DFT results

1. non-crystalline Ti-B-W (30 at.% B and 6 at.% W, balance Ti): r2SCAN (remark: a learned potential made the glass; this method failed its lab check) total thermal conductivity at 300 K 4.25 W/(m K), electronic thermal conductivity at 300 K 3.52 W/(m K), vibrational thermal conductivity at 300 K 0.73 W/(m K)
2. Zr-Hf-Ti-Ta-O glass (cation ratio Zr:Hf:Ti:Ta = 44:25:25:6): r²SCAN+rVV10 (remark: a learned potential made the glass; this method failed its lab check; its conductivities tend to be low) Allen-Feldman thermal conductivity at 300 K 0.925 W/(m K), thermal diffusivity at 300 K 0.365 mm²/s